First-principles data

Within RPBE on rescaled r2SCAN geometries, the W_Ru-O_i pair in Ru [P6<sub>3</sub>/mmc, #194] (96-site supercell, 1.90 Å apart, sharing no host neighbours, O beside 3 Ru) (remark: not checked against measurements; the interaction reaches far, so further shells and periodic images may matter) is found to have a binding energy of the complex (positive if association is favoured) of 0.204 eV.